Within PBEsol + defect scattering theory, an aluminum-on-palladium antisite in PdAl [P2₁3, #198] (remark: not checked against measurements) is found to have a dρ_0/dc (c → 0) of 15.5 μΩ cm per at.%.